Computed values

crystal & system & functional & remark & Franck–Condon level for 0 → -1 above the valence band top of 4H-SiC [eV] & E_relax after vertical transition (0 → -1) [eV] & mass-weighted distortion ΔQ (0/-1) [amu^½ Å] \\
\hline
extra hydrogen atom in an interstitial position near the SiO2/SiC(1-100) boundary (4H polytype) & on the a-SiO2 side, 1.7 Å from interface 1, bonds to O: 1 at charge +1, 1 at charge -1 & HSE06 & one site in one model; its rebonding leaves an atom further out short of a bond; involves a charge that breaks a bond of the interface's own; the H stays a proton, with its electrons on the stack's own atoms; this method missed its lab check & 2.59 & 0.63 & 1.9 \\